Sn2Zr2Hf3 (C2/m, no. 12) / r2SCAN / reflectance (450 nm) 47 % / reflectance (550 nm) 50 % / reflectance (633 nm) 54 % / reflectance (650 nm) 55 %
Ca2Rh4SnGe3 (P-4m2) / r2SCAN / states at Fermi level with spin-orbit coupling 0.46 per eV per atom
ThK2SeS2 (C2/m, no. 12) / r2SCAN+rVV10 / electron mass (at 10° from [101]) 0.75 m_e / electron mass (along b) 0.89 m_e / electron mass (at 7° from [10−1]) 1.3 m_e
Co5Fe2 (C2/m, no. 12) / r2SCAN / elastic constant (C11) 327 GPa / elastic constant (C12) 152 GPa / elastic constant (C13) 121 GPa / elastic constant (C22) 291 GPa / elastic constant (C23) 154 GPa / elastic constant (C33) 327 GPa
CrSi4P4 (P1, no. 1) / r2SCAN / resistivity times mean free path along worst axis 60.0 ×10⁻¹⁶ Ω m² / spin polarisation of current -100 %
Cu2Pd6Ni (Fmmm, no. 69) / r2SCAN / electrons per atom (filled shells, Ni 3d) 8.6 / band centre from the Fermi level (filled shells, Ni 3d) -2.16 eV / electrons per atom (filled shells, Pd 4d) 9.4 / band centre from the Fermi level (filled shells, Pd 4d) -2.61 eV / electrons per atom (filled shells, Cu 3d) 9.8 / band centre from the Fermi level (filled shells, Cu 3d) -2.16 eV
Mn5Si3 (I4/mcm, no. 140) / r2SCAN / shear modulus 71.7 GPa / Young's modulus 179 GPa / Poisson ratio 0.25 / density 5.91 g/cm³ / hydrostatic bulk modulus 118 GPa / universal anisotropy index 1.1; vs expt.: Mn5Si3 (hexagonal, P63/mcm): density = 6.01 g/cm³
MoNaFr2I6 (Fm-3m, no. 225) / r2SCAN+U+rVV10 / electron density of states mass 0.66 m_e / effective density of conduction states at 300 K 1.3e+19 per cm³ / distance to the next conduction band of its spin 0.32 eV / hole mass 1.3 m_e / hole density of states mass 4.4 m_e / effective density of valence states at 300 K 2.3e+20 per cm³
Al2MgY (P4/mmm, no. 123) / r2SCAN / unscreened plasma energy of free electrons 5.01 eV / least unscreened plasma energy over polarisations 4.96 eV / lowest plasmon 13.79 eV / sunlight absorbed by an opaque piece 41 % / daylight through a 10 nm film 16 % / width of hyperbolic range 0.00 eV
C16H11ClN2O4 (P-1, no. 2) / r2SCAN+rVV10 / mean Bader charge (C) 0.19 e / mean Bader charge (H) 0.15 e / mean Bader charge (O) -0.87 e / mean Bader charge (N) -0.49 e / mean Bader charge (Cl) -0.17 e
Al2CaSe4 (Cccm, no. 66) / r2SCAN+rVV10 / bulk over shear modulus 1.74 / longitudinal sound speed 4.27 km/s / transverse sound speed 2.43 km/s / mean sound speed 2.71 km/s / Debye temperature 276 K / minimum lattice thermal conductivity 0.60 W/(m K)
Cr2PdAg2O6 (C2/m, no. 12) / r2SCAN+U / mean Bader charge (Ag) 0.61 e / mean Bader charge (Pd) 1.44 e / mean Bader charge (Cr) 1.86 e / mean Bader charge (O) -1.06 e